When the band of the antisymmetric N-C stretch of CH3 bonded to N (mixed with the rock of CH3 bonded to N; the lower in wavenumber of 2 such; one mode per cell) at the reacting site after the step SiMe3(NMe2) → SiMe3* + NMe2* on bare Cu(111) (0.9 nm² cell) is calculated with DFT-PBEsol (remark: not checked against measurements; the product may have lower forms), the IR intensity per cell with the field normal to the surface is 0.0 km/mol. When sulfur on the nitrogen site next to zirconium on the aluminum site (SN–ZrAl) in wurtzite AlN in P63mc, hexagonal (charge 0, spin 1, about C3v symmetry, nucleus: Al with 4 N at 1.83 to 1.91 Å, 3.2 Å from the atom with the most spin, mean of 6 alike) is calculated with r2SCAN on HSE06 geometries, the integrated spin magnetization in the atom's Voronoi volume is 0.022 electrons. We ran DD-r2SCAN on fluorine on the oxygen site next to hafnium on the silicon site (FO–HfSi) in alpha-quartz SiO2 (overall spin moment 0 μB when the defect charge is +1, 1 μB when it is 0, metastable arrangement when it is +1) (remark: it has rearranged away from the named sites; one charge is never the lowest (negative U); such values missed their lab check) and found that its relaxation energy in charge state +1, from the equilibrium geometry of charge state 0 is 4.18 eV and its relaxation energy in charge state 0, from the equilibrium geometry of charge state +1 is 2.33 eV. We ran DFT-r2SCAN on a Zn atom (neighbours O at 1.94, 1.94, 1.96 and 2.17 Å; nearest metal In at 2.97 Å; 2.18 Å from the defect) at an O vacancy (charge +2; the missing O was bonded to 2 In and 2 Zn; nearest metals Zn at 2.2 Å, In at 2.3 Å, In at 2.5 Å, Zn at 2.5 Å and In at 3.4 Å) in a-In–Ga–Zn–O with cation ratio In:Ga:Zn = 10:1:1 (remark: not checked against measurements; a learned potential made the glass; without the cell's charged background, about 0.2 eV higher per unit of positive charge; with the core hole its sign may differ) and found that its initial-state contribution to the Zn 1s binding energy shift from the average over Zn atoms in the defect-free film is 0.48 eV and its initial-state Zn 1s core-level shift (CLS) from the same atom's binding energy in the pristine structure is 0.43 eV. When monoclinic (P21/c) Hf0.5Zr0.5O2 with La on 12.5% of the cation sites and W on 6.25% of the cation sites (stress-free, one quasi-random Hf13Zr13La4W2O64 cell) is calculated with HSE06 on r2SCAN+rVV10 geometries (remark: not checked against measurements; the monoclinic phase is strongly distorted), the E_HOMO − E_HOMO(polar Pca2_1 phase), anion-aligned is 0.02 eV and the ΔE_CBM vs polar Pca21 phase (anion alignment) is 0.21 eV. When the etch step (*Ge)GeF3 + HF(g) + HF(g) → *GeH + GeF4(g) + HF(g) (HF breaking the last Ge-Ge back bond, with a second HF as the proton's relay; once the site has reacted with 2 HF) on H-covered Ge(111) with one adatom bound to each topmost Ge (in-plane cell area of 1.25 nm²) is calculated with HSE06-D3(BJ)//r2SCAN+rVV10 with a ωB97M-V cluster correction (remark: not checked against measurements; may include the relief of strain in an etched pit; other bonds change too; the product probably lies well above its usual form), the reaction energy from separated reactants to separated products is 1.29 eV. When diamond (Fd-3m) with Si on 0.781% of the C sites (1.4×10²¹ cm⁻³) (periodic array of neutral dopants, at the undoped r2SCAN lattice, no spin-orbit coupling) is calculated with LAK on r2SCAN geometries (remark: not checked against measurements), the change in energy on doping of the lowest level arising from the conduction band edge splitting is -0.050 eV, the CB-edge spectral weight in the lowest split level is 62 %, the shift with doping of the next-to-lowest level of the split conduction band minimum (CBM) is 0.018 eV and the spectral weight carried by the second-lowest level arising from the conduction-band-edge splitting is 37 %. We ran RPBE//rev-vdW-DF2 on H loss from cyclo[CH(CH3)CH2CH2CH2CH2]* to the surface, giving cyclo[C(CH3)CH2CH2CH2CH2]* + H*, on Ir(100) (remark: not checked against measurements) and found that its reaction energy with each species adsorbed separately is 0.14 eV.